compound; method; remark; result
tetragonal Nb5Se4(110)/tetragonal AgInSe2(110) interface; r²SCAN+rVV10; this method failed a lab check: work of separation; work of separation 0.706 J/m²
cubic Co2MnSi(110)/antifluorite K2Te(110) interface; r²SCAN+rVV10; this method failed a lab check: work of separation; work of separation 0.973 J/m²
trigonal MgCl2(0001)/trigonal CaMg2N2(0001) interface; r²SCAN+rVV10; -; "work of separation 0.235 J/m²; shortest distance across 2.94 Å; interface dipole -0.849 eV"
Pnnm FeAs2(001) on Pnma Ca2GeO4(010), fit 2; r²SCAN+rVV10; -; "work of separation 1.29 J/m²; shortest distance across 1.90 Å; interface dipole 1.39 eV"
Fm-3m Au(111) on I4/mcm Fe2B(101); r²SCAN+rVV10; -; "work of separation 2.86 J/m²; shortest distance across 2.26 Å; contact potential 1.02 eV"
body-centered cubic Mo(110)/orthorhombic NiSi(001) interface; r²SCAN+rVV10; -; "work of separation 4.17 J/m²; shortest distance across 2.42 Å; contact potential 0.0913 eV"
cubic BaF2(111)/hexagonal Al5C3N(0001) interface; r²SCAN+rVV10; -; "work of separation 0.596 J/m²; shortest distance across 1.91 Å; interface dipole -1.35 eV"
cubic ZrN(100)/orthorhombic NbB(010) interface; r²SCAN+rVV10; -; "work of separation 5.59 J/m²; shortest distance across 2.21 Å; contact potential -1.94 eV"
ε-GaSe(0001)/cubic ZnS(111)A interface; r²SCAN+rVV10; -; "work of separation 0.177 J/m²; shortest distance across 3.41 Å; interface dipole -0.0539 eV"
B2 NdCd(110)/tetragonal ZnF2(110) interface; r²SCAN+rVV10; this method failed a lab check: work of separation; work of separation 1.51 J/m²
monoclinic Pd5B2(100)/tetragonal SnO2(100) interface, coincidence cell 2; r²SCAN+rVV10; this method failed a lab check: work of separation; work of separation 2.68 J/m²
cubic FeCo(110)/cubic ZnSe(110) interface; r²SCAN+rVV10; this method failed a lab check: work of separation; work of separation 1.77 J/m²
Fm-3m Ar(110) on Pnma Ca3SiO(001); r²SCAN+rVV10; -; "work of separation 0.0731 J/m²; shortest distance across 3.16 Å; interface dipole -0.705 eV"
hexagonal WC(10-10)/cubic ZrN(100) interface; r²SCAN+rVV10; -; "work of separation 3.09 J/m²; shortest distance across 2.26 Å; contact potential 3.24 eV"
Cmcm ZrSi(010) on Fm-3m SrO(100); r²SCAN+rVV10; this method failed a lab check: work of separation; work of separation 0.677 J/m²
I41/amd TiO2(101) on Fd-3m MgSc2S4(110); r²SCAN+rVV10; -; "work of separation 0.792 J/m²; shortest distance across 2.06 Å; interface dipole 0.0233 eV"
Fm-3m LiH(100) on P63mc CdS(10-10); r²SCAN+rVV10; -; "work of separation 0.447 J/m²; shortest distance across 1.92 Å; interface dipole -1.27 eV"
4H-CdBr2(0001) [4H polytype]/rhombohedral Bi2GeTe4(0001) interface; r²SCAN+rVV10; -; "work of separation 0.200 J/m²; shortest distance across 3.67 Å; interface dipole -0.0352 eV"
B1 LiF(100)/tetragonal ZnCN2(100) interface; r²SCAN+rVV10; -; "work of separation 0.383 J/m²; shortest distance across 2.05 Å; interface dipole -0.938 eV"
R-3m CdCl2(0001) on P63/mmc K3P(10-10); r²SCAN+rVV10; -; "work of separation 0.250 J/m²; shortest distance across 3.03 Å; interface dipole 1.95 eV"
hexagonal ZnO(11-20)/rhombohedral ZnSnF6(01-12) interface; r²SCAN+rVV10; -; "work of separation 1.30 J/m²; shortest distance across 1.99 Å; interface dipole -2.62 eV"
cubic BaZrO3(100)/L-Mg2NF(001) interface; r²SCAN+rVV10; -; "work of separation 2.64 J/m²; shortest distance across 2.04 Å; interface dipole 0.525 eV"
R-3m CuAlO2(01-12) on Pbam PbZrO3(001); r²SCAN+rVV10; -; "work of separation 1.88 J/m²; shortest distance across 1.92 Å; interface dipole 1.48 eV"
hexagonal Sr(0001)/cubic TiRu(111) interface; r²SCAN+rVV10; -; "work of separation 2.69 J/m²; shortest distance across 3.14 Å; contact potential -1.49 eV"
face-centered cubic Al(100)/cubic RbCl(100) interface; r²SCAN+rVV10; this method failed a lab check: work of separation; work of separation 0.224 J/m²
orthorhombic HfSi(210)/zinc-blende BN(100) interface; r²SCAN+rVV10; this method failed a lab check: work of separation; work of separation 2.99 J/m²
tetragonal SnO2(110)/cubic CsHgF3(110) interface, coincidence cell 4; r²SCAN+rVV10; -; "work of separation 1.46 J/m²; shortest distance across 2.01 Å; interface dipole 0.656 eV"
cubic LiBr(100)/monoclinic HfSe3(001) interface; r²SCAN+rVV10; -; "work of separation 0.227 J/m²; shortest distance across 3.42 Å; interface dipole 0.184 eV"
cubic LaS(100)/body-centered cubic Na(100) interface; r²SCAN+rVV10; -; "work of separation 0.639 J/m²; shortest distance across 2.74 Å; contact potential -0.591 eV"
cubic TiC(100)/trigonal ZrTe2(0001) interface; r²SCAN+rVV10; -; "work of separation 0.456 J/m²; shortest distance across 3.13 Å; contact potential -0.429 eV"
Fm-3m CdO(100) on Fd-3m Gd2Ti2O7(100); r²SCAN+rVV10; -; "work of separation 0.817 J/m²; shortest distance across 1.92 Å; interface dipole -0.925 eV"
orthorhombic PbO(100)/rhombohedral MgB9N(10-11) interface, coincidence cell 2; r²SCAN+rVV10; -; "work of separation 1.02 J/m²; shortest distance across 1.41 Å; interface dipole -1.05 eV"